r²SCAN gives NaTi$_{3}$N$_{4}$ (R$\bar{3}$m) an atomic volume of 10.3 Å³ per atom.

r²SCAN predicts that Au$_{2}$Zr$_{5}$N$_{4}$ (P$\bar{3}$m1) has a ΔH$_{f}$ of -1.50 eV atom⁻¹.

r2SCAN+rVV10 gives SrLaInS$_{4}$ (Pnma) a magnetic moment of 0.00 μB/atom.

r²SCAN gives GaTh$_{2}$GeTe$_{2}$ (Immm) a theoretical density of 8.67 g cm⁻³, an energy relative to the most stable decomposition products of 53 meV atom⁻¹, a crystal binding energy relative to isolated atoms of 4.92 eV atom⁻¹ and a DOS at E$_{F}$ of 0.39 per eV per atom.